Calculated properties

W₄Nb₂TaAl (#12) by PBEsol -> formation energy -0.04 eV atom⁻¹